DFT results

Task: estimate the r²SCAN+rVV10 result for CsNiUTe3 (space group Cmcm, No. 63).
Answer: DOS at the Fermi level 0.28 per eV per atom

Task: estimate the r²SCAN+rVV10 result for PtTeCl (space group P42/mmc).
Answer: DOS at the Fermi level 0.25 per eV per atom